| Crystal | Case | Method | Remark | Arithmetic mean of the Cl-H ICOHP over added Cl atoms bonded to 1 H [eV] | Mean ICOBI per Cl–H bond, added Cl with 1 H neighbours |
|---|---|---|---|---|---|
| α-quartz SiO2(10-10) with 7.6 vicinal silanols per nm², after adsorbing 6.1 HCl per nm² | surface area of 1.31 nm² per cell | r²SCAN+rVV10 | from a provisional projection | -6.79 | 0.74 |